Compound	System	Functional	Remark	Adsorption energy, defined as E(adsorbate/surface) − E(surface) − E(free adsorbate) [eV]
SiH4 adsorbed on bare Cu(111)	coverage 1.14 per nm², intact	RPBE	the same calculation in r2SCAN+rVV10 missed its lab check	0.27
tricarbonyl(1,3-cyclohexadiene)ruthenium adsorbed on β-Si3N4(0001) with 6.0 F and 6.0 NH per nm²	coverage 0.67 per nm², intact	HSE06-D3//r2SCAN+rVV10	not checked against measurements	-0.67